Al-terminated θ-CuAl2(110) with a flat, clean surface, cut with its top layer 1.35 Å above the next (Al) layer, termination variant 1, primitive surface cell by r²SCAN => first-to-second-layer spacing relaxation, Δd_12 (contraction negative) -8.1 %
bare, step-free CuAl₂-type Zr₂Si(110) surface with Zr as the terminating layer, cut with its top layer 0.87 Å above the next (Si) layer, primitive surface cell by r²SCAN => first-to-second-layer spacing relaxation, Δd_12 (contraction negative) -18.0 %